Simulation summary

We ran DFT (r2SCAN) on Mg2GaPN4 (Pc) and found that its E_form is -1.0 eV per atom. We ran DFT-LDA on cubic PbGe7 (P-43m) and found that its calculated energy gap is 0.0 eV. We ran DFT (r2SCAN) on the (301) surface of Fe5Al4 (I4/mmm) and found that its γ_surf is 1.7 J/m^2. We ran r2SCAN+rVV10 on Hf2N2S (P-3m1) and found that its compression modulus is 182 GPa. When cubic In4Sb3As (P-43m) is calculated with QSGW, the calculated energy gap is 0.3 eV. We ran DFT (r2SCAN) on SnTe5 (C2) and found that its E_form is 0.0 eV per atom. When InGaTeSe (P-6m2) is calculated with DFT (r2SCAN), the E_form is -0.6 eV per atom. We ran the study of doping limits (r2SCAN, against HSE06's band edges) on Ag2GeO3 (P212121) and found that its n-type Fermi-level pinning position below the conduction band edge is -0.41 eV and its p-type doping limit above the VBM is -0.36 eV. We ran DFT (r2SCAN) on the (1 1 0) surface plane of monoclinic FePtSb4 (P2/m) and found that its workfunction is 4.8 eV. When orthorhombic NiTi2O5 (Cmcm) is calculated with DFT (r2SCAN), the E_form is -2.8 eV per atom. When trigonal indium monoselenide (InSe) (P-3m1) is calculated with hybrid DFT (HSE06), the calculated energy gap is 1.0 eV. In experiments on InSe (γ), the band gap is 1.25 eV (direct, bulk). We ran the study of adsorption in HSE06 (starting from r2SCAN's structures) on the (001) surface of TaWB2 (Amm2) and found that its O adsorption energy (HSE06) is -0.68 eV.